Task: estimate the r2SCAN+D3(BJ)-ATM result for cubic BaCaScTaO6 [F-43m].
Answer: orientationally averaged electronic relative permittivity ε$_r$,∞ 4.434, zero-frequency electronic refractive index (directional average) 2.106 and optical anisotropy Δn (n$_e$ − n$_o$) 0.000

Task: estimate the PBEsol result for PbTa$_2$O$_6$ (lead metatantalate) [C2/m].
Answer: orientationally averaged electronic relative permittivity ε$_r$,∞ 4.849 and zero-frequency electronic refractive index (directional average) 2.202

Q: What does PBEsol give for GaLi$_2$Te$_4$Tl [I-4] (uniaxial strain ε = -2% along [001]) (remark: doubtful)?
A: The orientationally averaged electronic relative permittivity ε$_r$,∞ is 8.845 and the zero-frequency electronic refractive index (directional average) is 2.974.

Task: estimate the LDA result for GaO$_6$PS [P312] (remark: doubtful).
Answer: orientationally averaged electronic relative permittivity ε$_r$,∞ 7.201 and zero-frequency electronic refractive index (directional average) 2.683

Task: estimate the SOGGA result for Be$_3$MgSe$_4$ [P-43m].
Answer: orientationally averaged electronic relative permittivity ε$_r$,∞ 5.886, zero-frequency electronic refractive index (directional average) 2.426 and optical anisotropy Δn (n$_e$ − n$_o$) 0.000

Q: What does r2SCAN give for As$_3$PSi$_2$Zn$_2$ [C2]?
A: The orientationally averaged electronic relative permittivity ε$_r$,∞ is 10.59 and the zero-frequency electronic refractive index (directional average) is 3.254.

Q: What does PBEsol give for Na$_3$TaS$_4$ (sodium tetrathiotantalate) [I-42m]?
A: The orientationally averaged electronic relative permittivity ε$_r$,∞ is 3.481, the zero-frequency electronic refractive index (directional average) is 1.866 and the optical anisotropy Δn (n$_e$ − n$_o$) is -0.015.

Q: What does HLE16 give for CdPRb [P-6m2] (remark: doubtful)?
A: The orientationally averaged electronic relative permittivity ε$_r$,∞ is 6.742 and the zero-frequency electronic refractive index (directional average) is 2.597.